DFT results

Task: estimate the r²SCAN result for Ca₁₁Cd(O₂)₆F₁₂ (No. 1).
Answer: mean atomic volume 13.0 Å³ per atom

Q: What does r²SCAN give for the (001) Hf₂V₂C₃ surface (No. 12)?
A: The workfunction is 3.99 eV.

Q: What does r²SCAN give for YSc₅N₆ (No. 12)?
A: The crystal density is 4.61 g/cm^3, the E_hull (compound itself excluded from the hull) is 39 meV atom⁻¹ and the cohesion energy is 6.52 eV atom⁻¹.

Task: estimate the r²SCAN result for the (20-1) Fe₇Ni₃ surface (No. 12).
Answer: workfunction 4.41 eV

Task: estimate the r²SCAN result for the (310) Ba₄Bi₃ surface (No. 220).
Answer: γ_surf 0.46 J/m^2

Task: estimate the r²SCAN+rVV10 result for GeAs₂Se₄ (No. 166).
Answer: surface selenium vacancy formation energy 1.55 eV

Task: estimate the r²SCAN result for Ba₂MgAsP (No. 36).
Answer: calculated Eg 1.30 eV

Q: What does r²SCAN give for Sc₅Mo₂ (No. 139)?
A: The crystal density is 4.51 g/cm^3, the E_hull (compound itself excluded from the hull) is 50 meV atom⁻¹, the cohesion energy is 4.44 eV atom⁻¹ and the total DOS at the Fermi energy is 0.63 per eV per atom.